r2SCAN gives a Ta substitutional on Al in vanadium aluminum carbide (#194) a magnetic moment on the Ta atom of 0 Bohr magnetons, a relaxation volume of 3.7 Å^3, a shortest tantalum-vanadium distance of 2.74 angstrom and a shortest tantalum-aluminum distance of 2.88 angstrom.